Computed values

Mg4Cu (#125), along: 0 0 1 by r2SCAN → ideal tensile strength along c 5.84 GPa, tensile strain at the peak stress 22 %